According to r2SCAN+U+rVV10, V3SI7 (Cm, monoclinic) has a fully spin-polarised energy range at the top of the valence band of 0.13 eV and an energy of the other spin channel's band edge above the conduction band minimum of 1.41 eV.
According to r2SCAN+rVV10, YH2Cl (R-3m, rhombohedral) has a conduction-band density-of-states effective mass of 3.7 m0, a N_C (300 K) of 1.8e+20 cm⁻³, an energy of the next conduction band above the lowest one of 0.21 eV, a m_h* of 0.26 m0, a hole DOS effective mass of 0.81 m0 and an effective DOS N_v (T = 300 K) of 1.8e+19 cm⁻³.